DFT results

Compound; Space group; Case; Functional; m_h* (harmonic average over directions) [m_e]
monoclinic Li4Sr4As3P; Pm; P = 1 GPa; PBEsol; 0.304